DFT results

The (210) surface of Zr5Ge4 (P41212) was studied in r2SCAN, where its vacuum work function equals 3.80 eV.

The (130) surface of SmTi4N6 (Cmcm) was studied in r2SCAN, where its vacuum work function equals 2.82 eV.

Within r2SCAN, the (0 0 1) facet of Pt5ZnP (P4/mmm) is found to have a vacuum work function of 5.43 eV.

Within r2SCAN, the (01-15) facet of Fe7Pt6 (R-3m) is found to have a vacuum work function of 4.47 eV.